Calculated properties

Compound, Symmetry, System, Theory, Remark, Result
amorphous In-Ga-Zn oxide (In:Ga:Zn = 2:1:3), -, "O atom (bonded to 1 In, 1 Ga and 2 Zn; 2.86 Å from the defect) at an O vacancy holding two H (charge +2; as one H on metal and a hydroxyl; the missing O was bonded to 3 In and 1 Zn; nearest metals In at 2.0 Å, Zn at 2.3 Å, In at 2.4 Å, In at 2.8 Å and Zn at 2.8 Å)", HSE06 on r²SCAN geometries, such values missed their lab check; a learned potential made the glass, ¹⁷O quadrupole coupling constant (C_Q) -1.95 MHz
pristine (101) face of TiO2 in the anatase structure, -, "ordered monolayer of the sulfonic acid C4H10O3S (R-SO3H → RSO3* + H*, R = butyl, H* on a surface anion), Γ = 2.58 molecules nm⁻², 1/cell", rev-vdW-DF2, this kind of calculation missed its lab check, "monolayer height, measured from the uncoated surface's highest atom to the molecules' highest atom with H omitted 4.2 Å"
α-In2Se3-structured In2Te3 single layer, -, "in a form with both metals fourfold, on the polar form's lattice", r²SCAN, not checked against measurements, energy difference ΔE with respect to the polar phase 83.12 meV per 5-atom cell
amorphous SiO2 with 4.1 OH per nm², -, "band of the antisymmetric Si-O stretch of O bonded to two Si (the higher in wavenumber of 2 such; one mode per cell) at the reacting site after the step O-H* + O-Si(nPr)Cl2* → (O)2Si(nPr)Cl* + HCl (earlier: Si(nPr)Cl3 binds at O-H and loses Cl as HCl), 1.5 nm² cell", PBEsol, "one small patch, and a learned potential made the glass; the product may have lower forms", d_avg of the bonds involved in the stretching mode 1.640 Å
Si–Si bond oxidation by H2O2 in the presence of HCl in water (SiF3-SiH3 cluster model of Si), -, "3 additional explicit water molecules, 1 M preassociated etchant, stepwise oxidation", DLPNO-CCSD(T)/CBS//B3LYP-D4 plus ωB97M-V/SMD solvation, this method missed its lab check, "free energy of activation ΔG_act (25 °C, max. rise from reactants or any prior minimum) 67.1 kJ mol⁻¹; decadic logarithm of the Eyring–Polanyi rate per bond in s⁻¹ at 25 °C with the pre-formed etchant complex at 1 mol dm⁻³ 1.0"
SiHI3* → SiI3* + H* on the Si-terminated (10-11) surface of hexagonal MoSi2, -, -, harmonic transition-state theory on rev-vdW-DF2, this method missed its lab check on barriers; the surface itself rearranges; an adsorbate has partly split; the saddle is mainly another motion than the bond's breaking; further bonds break past the saddle, "log10 k_b (s⁻¹ per site, unit coverages) at 300 °C 0.4"
wurtzite AlN co-doped with Be (4.17% of cation sites) and Zr (4.17% of cation sites), -, "zero external stress, single Al44Be2Zr2N48 SQS cell, lowest-lying free (unconstrained) switching path found, 48-f.u. cell", LDA, not checked against measurements, barrier height for polarization switching 83.2 meV per formula unit
amorphous oxide of In and Ga in the atomic ratio 2:1, -, "In atom (bonded to 5 O; 3.79 Å from the defect) at interstitial H (charge -1; as H on metal; nearest metals Ga at 1.6 Å, In at 2.1 Å, Ga at 3.0 Å, Ga at 3.1 Å and Ga at 3.4 Å)", r²SCAN, "such values missed their lab check, which had only other elements; a learned potential made the glass; usually not the lowest form at this charge; the sign means little, as η is near 1", ¹¹⁵In nuclear quadrupole coupling constant (C_Q) -328 MHz; electric field gradient asymmetry parameter 0.91
diamond (C), -, "Ir(C), charge 0, spin 1/2, about C3v symmetry, nucleus: C with 4 C at 1.52 to 1.55 Å, 4.01 Å from the atom with the most spin, mean of 3 alike", DD-PBE0 on HSE06 geometries, -, isotropic ¹³C hyperfine coupling constant 15.9 MHz; dipolar ¹³C hyperfine coupling constant T (A∥ = a_iso + 2T) 1.41 MHz; spin-up minus spin-down electron count in the atom's Voronoi cell 0.011 electrons
C on O's site with added H near the interface of amorphous HfO2 on amorphous In3GaZn2O8, -, 6.4 Å into the amorphous In3GaZn2O8 from interface 2, HSE06, one site in one model; one charge is only metastable; the glass itself may hold the carrier; the passivant doesn't stay bonded at the defect; includes a wider rearrangement of the stack; this method missed its lab check, Fermi level above the amorphous In3GaZn2O8 VBM at which charge states +7 and +5 have equal formation energy 2.49 eV
amorphous Si2N2O with one added Sr atom, -, "q = +2, E_F = E_g/2 above the VBM, average of the lowest-energy sites of all cells", r²SCAN, not checked against measurements; a learned potential made the glass; the guest binds to a flaw of the glass in some cells, solution energy referenced to bulk Sr -1.65 eV; insertion energy relative to an isolated Sr atom -3.48 eV
amorphous indium gallium zinc oxide with an atomic ratio of In:Ga:Zn = 1:3:2, -, "Zn atom (bonded to 4 O at 1.88 to 2.24 Å), quenched structure 8, no defects", HSE06 on r²SCAN geometries, such values missed their lab check; a learned potential made the glass, C_Q (e²qQ/h) of ⁶⁷Zn 34.4 MHz
"aminated monoclinic HfO2(001), with 3.8 bridging NH2 and 3.8 bridging OH per nm²", -, "etch step *Hf + *OH + HF(g) + NH3(g) → *Hf-F + H2O(g) + NH3(g) (HF turning OH into H2O, with NH3 as the proton's relay), 1.06 nm² cell", HSE06-D3(BJ)//r²SCAN+rVV10, "not checked against measurements; other bonds change too; the barrier may be largely the molecule's release from another site; the path doesn't form the gaseous product; the surface is metastable, as it has a lower form", reverse reaction barrier with the products still adsorbed 0.65 eV
the aqueous cleavage of the Si-N bond of Si(NHSiH3)(OH)2-NHSiH3 (a cluster model of silicon nitride) by water (helped by NH3), -, "3 further explicit waters, etchant at 1 mol/L, associative path", ωB97M-V/C-PCM//B3LYP-D4, this method missed its lab check; the change with temperature is unreliable; ωB97M-V's Si-N barriers are far below those from measured etch rates, "log10 k (Eyring, per bond, k in s⁻¹, 80 °C, 1 M etchant) 0.0"
octafluorocyclobutane adsorbed on bare Cu(100), -, "adsorbed as the whole molecule, 0.99 per square nanometre", rev-vdW-DF2, the same calculation in r2SCAN+rVV10 missed its lab check, "electronic adsorption energy ΔE_ads, exothermic negative -0.26 eV"
cubic InP, F-43m, "(V(In)–Si(In)) defect complex, lowest-energy configuration for each charge state", r²SCAN, -, "relaxation volume (charge state -1, electron reservoir at the VBM) -34.4 Å^3; relaxation volume at charge -1, Fermi level at the bottom of the conduction band -48.1 Å^3; lowest (most negative or least positive) strain derivative of the formation energy among defect orientations, (001) biaxial tension, charge state -1, Fermi level at the valence band maximum 107 meV/%; max. slope of formation energy vs. (001) biaxial tensile strain across orientational variants of the defect, q = -1, E_F = VBM 152 meV/%; rate of change of the formation energy with uniaxial-stress tensile strain along [110], q = -1, Fermi energy at the valence band edge, lowest value over orientations 27 meV/%; max. dE_f/dε over orientations (uniaxial stress ∥ [110], tensile ε > 0, q = -1, E_F = E_VBM) 94 meV/%"